DFT results

- DyNi4B (No. 191): r2SCAN Bader partial charge averaged over Dy sites 1.59 e, Bader partial charge averaged over Ni sites -0.32 e, Bader partial charge averaged over B sites -0.32 e
- Pd4CuGa (No. 65): r2SCAN Ga quadrupolar coupling constant CQ (absolute value) 5.13 MHz, position of the highest-frequency peak in the gallium NQR spectrum 2.57 MHz